{"compound": "the reaction cyclo[C(CH2CH3)CHCH(O)CHCHCH]* → PhEt* + O* on Mo(111)", "system": "PhEt: ethylbenzene", "method": "r2SCAN+rVV10//rev-vdW-DF2", "remark": "the same calculation in rev-vdW-DF2 missed its lab check", "forward activation barrier from the adsorbed reactant [eV]": 0.32}
{"compound": "bond scission of adsorbed CH₃CCH that gives CH₃CC* and H* on ruthenium (10-11)", "method": "RPBE//rev-vdW-DF2", "forward activation barrier from the adsorbed reactant [eV]": 0.48, "transition-state energy referenced to the vapor-phase reactant [eV]": -1.85}